Computed values

A Zr–H defect pair (Zr_{Si}–H_{i}) in alpha-quartz SiO2 (total magnetic moment 1 μB for q = 0 and 0 μB for q = -1, metastable configuration at q = -1) was studied in DD-r2SCAN (remark: one charge is never the lowest (negative U); one vibration describes it poorly; such values missed their lab check), where its Huang–Rhys factor in charge state 0, starting from the geometry of charge state -1 equals 70, its effective phonon energy ħΩ in charge state 0, along the 0/-1 configuration coordinate equals 45 meV, its Huang–Rhys factor in charge state -1, starting from the geometry of charge state 0 equals 67, its effective phonon energy ħΩ in charge state -1, along the 0/-1 configuration coordinate equals 42 meV and its emission FWHM at 0 K for hole capture in charge state -1 equals 0.54 eV.